Computed values

At the HSE06 level, the (10-10) surface of Mg2IrAl3 [P63/mmc] (13.6 Å film) shows a work function Φ of 3.78 eV.